Crystal & Space group & Case & Method & Remark & Result \\
\hline
Hf3TaSe7Te & P3m1, No. 156 & neutral Ta self-interstitial (Ta_{i}), 36-atom host supercell, chemical potentials taken from the elemental phases & PET-OMAD-S (machine-learned potential) & doubtful: it includes the strain energy of another functional's geometry & E_form 1.16 eV \\
W3Ge2Si4 & Fmm2, No. 42 & neutral vacancy on the W sublattice (VW) (next to 4 Ge and 6 Si), 27-atom host supercell, chemical potentials taken from the elemental phases & PET-OMAD-S (machine-learned potential) & - & E_form 2.68 eV \\
Si4C3Ge & P-4m2, No. 115 & neutral vacancy on the Ge sublattice (VGe), 32 atoms per supercell & DFT (PBEsol) & - & mean outward displacement of first-shell atoms from the defect site -0.269 Å; largest atomic shift in the host crystal 0.345 Å \\
PbSiC2 & R3m, No. 160 & (11-20) facet, film 6.8 angstroms in thickness & DFT (PBEsol) & doubtful: the gap is so narrow that the bands may be crossed or inverted & calculated Eg (direct) 0.111 eV \\
B2 ScRu & Pm-3m & Nb substituting for Sc, 1 in 16 & DFT (PBEsol) & - & near-Fermi-level density of states (DOS, window half-width ≈ 0.4 eV) 0.779 states/eV per atom \\
lithium thallium telluride Li3TlTe3 & Pm-3m, No. 221 & neutral vacancy on the Tl sublattice (VTl), 28 atoms per supercell & r2SCAN meta-GGA & - & near-Fermi-level density of states (DOS, window half-width ≈ 0.4 eV) 0.445 states/eV per atom \\
tantalum zinc boride TaZnB4 & Pmmm, No. 47 & substitutional Ga on the Zn site (GaZn), 1 out of 4 & DFT (PBE) & - & near-Fermi-level density of states (DOS, window half-width ≈ 0.4 eV) 0.208 states/eV per atom \\
MnS2 (manganese disulfide) & Fd-3m, No. 227 & - & MS2 & doubtful: the average over energy may be far from the value at the Fermi level itself, and can even change the other way & spin polarization near the Fermi level -19.32 % \\
ScInN2 & R-3m & under +1.6% of biaxial strain in the (0001) plane ({111} on the underlying cubic axes) & DFT (PBE) & - & calculated largest gap near EF 1.961 eV; calculated electronic gap between occupied and empty levels 1.961 eV \\
K3ClI2 & C2/m, No. 12 & with +2.4% equibiaxial strain parallel to (11-20) in the ordered crystal's frame & HSE06@PBE & - & calculated largest gap near EF 4.656 eV; calculated electronic gap between occupied and empty levels 4.656 eV \\
hafnium titanium sulfide Hf2TiS6 & C2/m, No. 12 & two-dimensional (2D) nanosheet, thickness 1 layer & rev-vdW-DF2 & - & ionization potential (IP) 6.31 eV \\
Hf3Zr3N4O6 & Cm, No. 8 & substitutional vanadium on the Hf site (site 3 of 3), with 11.1% vanadium & DFT-LDA & - & net spin magnetization integrated over the cell 1 μB; maximum spin magnetic moment on a single atom 0.958 μB \\
PtAl2 & I4/mcm & (100) surface, 15.2 Å film & r2SCAN meta-GGA & - & E_vac − EF 4.20 eV \\
ordered Sr0.5Ca0.5H2 & - & (010) thin film, roughly 14 angstroms thick, using the ordered phase's crystallographic axes, outermost hydrogen atoms replaced by fluorine & DFT (PBE) & - & EA 0.99 eV \\
tantalum tungsten carbide Ta4WC5 & I4/m, No. 87 & (100) facet, film 7.1 angstroms in thickness & DFT (PBE) & - & near-Fermi-level density of states (DOS, window half-width ≈ 0.2 eV) 0.345 states/eV per atom \\
lanthanum copper silicide LaCuSi & P63/mmc, No. 194 & substitutional Ga on the Si site (GaSi), 1 out of 8 & DFT (PBEsol) & - & substitution energy 0.69 eV \\